Simulation summary

KVN2 (C2/c) was studied in r2SCAN+rVV10, where its formation energy equals -0.81 eV per atom.
Al₂Te₃ (Cc, #9) (carriers: holes) was studied in HSE06, where its hole mass in HSE06, in the lightest direction equals 0.26 mₑ, its hole mass in HSE06, in the heaviest direction equals 2.16 mₑ, its assured density-of-states mass of the holes in HSE06 equals 0.65 mₑ, its complexity factor of the holes in HSE06 equals 1.3, its assured complexity factor of the holes in HSE06 equals 1.3 and its least vertical distance from the holes' band to the next, near its edge, in HSE06 equals 0.18 eV.
Hf₃TaNi₄InSn₃ (P-42m, #111) was studied in r²SCAN, where its volume equals 18.4 Å³ per atom.
Pb₁₂Ti₁₁TcO₃₅F (P1, #1) was studied in r²SCAN (remark: the magnetic order is undecided), where its net magnetic moment equals 0.07 μB per atom.
Within band alignment in G0W0 (on r2SCAN's bands), the (001) surface plane of SrSiO₃ (P2₁2₁2₁, #19) is found to have an ionisation energy by G0W0 at the most stable face of 7.96 eV and an electron affinity by G0W0 at the most stable face of 0.00 eV.
Within r2SCAN+rVV10, Ba2Ag3C8 (R-3m) is found to have a density of 5.17 g/cm³, a cohesive energy of 5.95 eV/atom and a states at Fermi level of 0.216 per eV per atom.
Within r²SCAN, LuZr₂TaPbC₃ (P6₃mc, #186) is found to have a formation energy of -0.82 eV per atom.
K₁₉BaO(CN₂)₈F₃ (C2, #5) was studied in r2SCAN+rVV10, where its hole self-trapping energy equals 1.02 eV and its depth of the self-trapped hole's level equals 2.08 eV.